Simulation summary

CH2CCC/Ru(0001); RPBE//rev-vdW-DF2 (remark: the same calculation in rev-vdW-DF2 missed its lab check); E_f (vs. CH4(g), H2(g)): 5.89 eV
a 5-layer stack of WS2 in AbA BcB AbA BcB CaC stacking, sites lettered from the bottom, anions in capitals; HSE06 on r²SCAN+rVV10 geometries (remark: not checked against measurements); energy of the conduction band bottom at K with the top-side vacuum level set to zero: -3.902 eV; wavefunction weight on layer 1 from the bottom at the conduction band edge Ec: 0.00 %; wavefunction weight on layer 2 from the bottom at the conduction band edge Ec: 0.00 %; wavefunction weight on layer 3 from the bottom at the conduction band edge Ec: 100 %; wavefunction weight on layer 4 from the bottom at the conduction band edge Ec: 0.00 %; wavefunction weight on layer 5 from the bottom at the conduction band edge Ec: 0.00 %
bare Mo(110), C atom (bonded to 3 H and N; one of 8 alike) of intact adsorbed Ti(NMe2)4, coverage 0.89 per nm²; PBEsol ΔSCF on r²SCAN+rVV10 geometries (remark: its lab check passed, but had no case like this; the hole is probably overscreened in this small cell; a charge-transfer final state, so the main line may lie higher); C 1s binding energy (referenced to the Fermi level, calibrated to one measured line): 286.18 eV
(3-dimethylaminopropyl)dimethylindium adsorbed on hydroxylated β-Ga2O3(010), with 5.8 terminal OH and 5.8 bridging OH per nm², adsorbed without dissociation, 0.73/nm²; r²SCAN+rVV10 (remark: not checked against measurements; partly dissociated, with a bond stretched by over 18%; a bond of the surface opens); energy of adsorption, negative when adsorption is favorable: -1.63 eV
hydroxylated α-Al2O3(0001) slab carrying 15.3 bridging OH groups per square nanometer of surface, surface O atom (bonded to 2 Al, and to Si of the adsorbate; accepting an H bond from O; 0.1 Å above the adsorbate-free surface's top heavy atom) beside the adsorbed product of the step O-H* + Si(OEt)4 → O-Si(OEt)3* + EtOH, adsorbate coverage of 0.73 per nm²; HSE06 ΔSCF on r²SCAN+rVV10 geometries (remark: its lab check passed, but had no case like this; the product may have lower forms); O 1s core-level binding energy (CLBE, from the surface's pre-adsorption vacuum level, aligned to one measured peak): 535.35 eV; XPS chemical shift of O 1s from the substrate component: 1.19 eV
non-crystalline InGaZnO4, Ga atom (bonded to 5 O; 3.39 Å from the defect) at an O vacancy holding two H (charge 0; as two H on metals; the missing O was bonded to 1 In, 1 Ga and 1 Zn; nearest metals Ga at 1.9 Å, Zn at 2.3 Å, In at 2.5 Å, Ga at 2.8 Å and Ga at 3.1 Å); r2SCAN (remark: not checked against measurements; a learned potential made the glass; includes a lasting rearrangement of the glass; with the core hole its sign may differ); initial-state Ga 1s core-level binding energy shift relative to the Ga average in the defect-free film: -0.22 eV; Ga 1s BE shift (initial state only, same atom, defective minus pristine): -0.14 eV
amorphous In-Ga-Zn oxide (In:Ga:Zn = 1:2:1), In atom (neighbours O at 2.03, 2.13, 2.13 and 2.22 Å; nearest metal Ga at 2.93 Å; 2.25 Å from the defect) at an O vacancy (charge +1; the missing O was bonded to 2 In and 1 Ga; nearest metals Ga at 1.9 Å, In at 2.2 Å, In at 2.3 Å, Zn at 2.9 Å and In at 3.7 Å); r2SCAN (remark: a learned potential made the glass; this form is never the stable one in HSE06); s contribution to the local spin moment in the PAW sphere: 0.017 electrons; on-site p spin magnetisation within the PAW radius: 0.016 electrons; d-projected spin population within the atomic PAW sphere: 0.005 electrons
diamond cubic Si (Fd-3m), Au on Si's site next to interstitial F, charge 0, C1 symmetry, atom: the defect's F, with 1 Si as neighbours; r2SCAN (remark: the ground state's spin is unsure; further local modes may be missing); maximum eigenvalue of the atom's 3×3 on-site Hessian block (all other atoms frozen): 31.8 eV/Å²; middle eigenvalue of the on-site force-constant matrix with all other atoms held fixed: 0.94 eV/Å²; on-site IFC (softest axis, other atoms fixed): 0.68 eV/Å²